formula	symmetry	case	method	remark	result	lab value
LaCuSi	P63/mmc	-	r²SCAN	-	heat of formation -0.7 eV atom⁻¹	-
RhTiAs	Pnma	-	LDA	-	heat of formation -1.0 eV atom⁻¹	-
Na2IrO3 (sodium iridate)	C2/m	(131) facet	r²SCAN	-	electron work function 3.3 eV	-
TiSe15O32	Cm	-	HSE06+D3	-	magnetic moment per atom 0.0 μB per atom	-
Nb14Ba4O23	Cmmm	-	r²SCAN	+1.39 eV on another face	r2SCAN adsorption energy of H relative to that of OH 0.56 eV	-
zinc-blende CdS	F-43m	-	r2SCAN+rVV10	-	crystallographic density Dx 4.79 g/cm^3; energy relative to competing phases -393 meV/atom; cohesive energy Ec 2.99 eV atom⁻¹	density 4.82 g/cm³ (cubic); CdS (P63mc): cohesive energy 2.86 eV per atom
Zr4CN3	R-3m	(01-18) facet, slab: large	RPBE	-	DFT (RPBE) adsorption energy for H* -0.03 eV	-
Co8Mn3Si5	Pm-3m	-	r²SCAN	-	heat of formation -0.5 eV atom⁻¹	-
scheelite-type rubidium pertechnetate	-	-	HSEsol	-	calculated band gap 5.1 eV	-
GaCo10B3	Fm-3m	double counting: fixed, kelvin: 600	r2SCAN+DMFT at 600 K with a fixed double counting	-	magnetic-ion contribution to the states at the poorer edge of the DMFT gap (0 if there is no gap or a wide band sets it) 0.00 %	-
ZnTa4B	P4/mcc	(211) facet	r²SCAN	-	specific surface energy 3.0 J m-2	-
Cu5Pd2	C2/c	-	r2SCAN+rVV10	-	surface energy of the most stable facet and termination 1.79 J m-2; work function of the most stable termination of the lowest-energy surface 4.93 eV	-
Ge3TeS2	P3m1	-	r²SCAN	-	energy separation to the next band at the valence band maximum 2.21 eV	-
ZnBa2O3	C2/c	interstitial Br atom (Br_i)	the study of a defect in HSE06 (with r2SCAN's lattice and size correction)	-	donor ionisation energy EC − ED calculated with HSE06 3.40 eV; defect acceptor charge transition level (CTL) relative to EV from the HSE06 hybrid functional 1.60 eV; deepest defect transition level measured from the nearer of the VBM and CBM (HSE06) 1.60 eV	-
Ni14Ca3Si	Cmmm	-	r²SCAN	the magnetic order is undecided	magnetic moment per atom 0.3 μB per atom	-
Ni4Mn	I4/m	-	r2SCAN+rVV10	-	largest atomic magnetic moment 3.53 μ_B; net magnetization 1.37 T; abs(P(EF)) 57 %; FM stabilisation energy against the most favourable competing order 56 meV per magnetic atom	Ni0.8Mn0.2 (alloy): ordered moment 0.98 μB (for Mn, 96 K, in 20 kOe field, neutron diffuse scattering), saturation moment per atom 0.43 μB (96 K, at elevated temperature, not extrapolated to 0 K, magnetization)
Hf3ScS6	C2/m	(10-1) facet	r2SCAN+rVV10	-	specific surface energy 0.8 J m-2	-
Ni3CoFe	Cmcm	-	r²SCAN	-	crystal elongation from the Wulff construction 1.02; Wulff shape flatness 1.01; weighted surface energy of the Wulff shape 2.412 J m-2; nanoparticle formation energy (size 5 nm) 0.125 eV atom⁻¹; sphericity of the equilibrium crystal shape 0.94	-
Ga4Co5Fe	R-3m	-	r²SCAN	-	largest atomic magnetic moment 3.03 μ_B; net magnetization 0.00 T; abs(P(EF)) 0.00 %; FM stabilisation energy against the most favourable competing order -5 meV per magnetic atom	-
YZrFe4	F-43m	-	r²SCAN	-	magnetic moment per atom 1.2 μB per atom	-
PbLi2GeS4	I-42m	-	HSE06	-	energy cost of the most favourable interchange of two atoms of different species 1.15 eV	-
TiVMo2	Fm-3m	(211) surface	r²SCAN	-	electron work function 4.0 eV	-
SnBrF	P4/nmm	-	G0W0@r2SCAN (with r2SCAN's spin-orbit coupling added)	-	calculated smallest direct gap from G0W0 with spin-orbit coupling 3.61 eV; calculated G₀W₀+SOC gap difference Eg(direct) − Eg(fundamental) 0.17 eV	-
CdAg2SiS4	Pmn21	Cu on the Ag site (Cu_Ag)	the study of a defect (r2SCAN, along one configuration coordinate)	-	full width at half-maximum (FWHM) of the defect-related PL band at 300 K 0.27 eV; defect electron-phonon coupling strength (Huang-Rhys S) 5.7	-
ZnSrBaP2	Cmc21	-	r2SCAN+rVV10	-	volume per atom 27 A^3/atom	-
Ga2SiSe	I-42d	-	HSE06	-	volume per atom 23 A^3/atom	-
mu-Ni7Ta6	-	(0001) facet	r²SCAN	-	molecular CH4 adsorption energy (DFT, r2SCAN) -0.33 eV	-
Pd2NaTe3	P-3m1	-	r2SCAN+rVV10	-	crystal elongation from the Wulff construction 1; Wulff shape flatness 2.78; area fraction of the dominant facet family in the Wulff shape 54 %; weighted surface energy of the Wulff shape 0.462 J m-2; nanoparticle formation energy (size 5 nm) -0.396 eV atom⁻¹; sphericity of the equilibrium crystal shape 0.79	-
AlNi20B14	Fm-3m	(311) facet, spin-restricted	r²SCAN	-	electron work function 5.2 eV	-
YBiRu2O7	Imma	-	r²SCAN	-	crystallographic density Dx 7.56 g/cm^3; energy relative to competing phases 7 meV/atom; cohesive energy Ec 5.37 eV atom⁻¹	-
IrCo2Sc5	I4/mcm	(101) facet	r²SCAN	-	electron work function 3.0 eV	-
Zn7Mg24PbTe32	P-43m	-	HSEsol	-	bandgap calculated with spin–orbit coupling (SOC) 1.85 eV; crystallographic density Dx 4.28 g/cm^3; energy relative to competing phases 26 meV/atom	-